When Li2 Na2 O4 Zr1 in C2/m is calculated with RPA@r2SCAN, the E_f is -2.53 eV atom⁻¹.
When In2 La1 Ni4 Y1 in P-6m2 is calculated with PBEsol, the E_f is -0.38 eV atom⁻¹.
We ran vdW-DF-cx on Ba1 Bi2 Na4 in R-3m and found that its E_f is -0.60 eV atom⁻¹.
We ran r2SCAN+SOC on C1 Ti1 V1 in P21/m and found that its E_f is -0.64 eV atom⁻¹.
When Ag1 O1 Pr1 in P4/nmm is calculated with MACE-MPA-0 (machine-learned potential), the E_f is -1.99 eV atom⁻¹.
When Rb1 Zn5 in P6/mmm is calculated with PBEsol, the E_f is 0.11 eV atom⁻¹.
When Mg1 Ta2 Zr1 in P4mm is calculated with LDA, the E_f is 0.19 eV atom⁻¹.
When Ag2 As1 Cl6 K1 in R-3 is calculated with PBEsol, the E_f is -0.87 eV atom⁻¹.
When ordered Zr0.5Ti0.5TaMo3 in Amm2 is calculated with MACE-MPA-0 (machine-learned potential), the E_f is -0.04 eV atom⁻¹.
We ran revTPSS on CrRh2Sn in I4/mmm (remark: doubtful: it includes the strain energy of another functional's geometry) and found that its E_f is -0.39 eV atom⁻¹.
We ran r2SCAN on ordered Mg0.5Hg0.5SnAs2 in I-4 and found that its E_f is -0.23 eV atom⁻¹.
We ran optB88-vdW on RbInS2 in I4/mcm and found that its E_f is -1.18 eV atom⁻¹.
When Al1 S6 Sc1 Y2 in R3 is calculated with MACE-MPA-0+D3(BJ) (machine-learned potential), the E_f is -1.87 eV atom⁻¹.
We ran rVV10 on Pt1 S3 Se1 V1 in P3m1 and found that its E_f is -0.62 eV atom⁻¹.
We ran LDA on ordered RbSe0.75S0.25 in P3m1 and found that its E_f is -0.95 eV atom⁻¹.
We ran PBEsol on Au1 Ru1 Sn1 Ti1 in I-4m2 and found that its E_f is -0.30 eV atom⁻¹.